[PBEsol] Co2Ru3Ni (space group Amm2): calculated Eg = 0.0 eV